First-principles data

r2SCAN+D4 run on WO2Cl2 in Fmm2 finished: static relative permittivity = 7.2
r2SCAN+rVV10 run on Na2PdH4 in I4/mmm finished: theoretical density = 2.93 g/cm³, energy relative to competing phases = -4 meV atom⁻¹, cohesive energy Ec = 2.60 eV per atom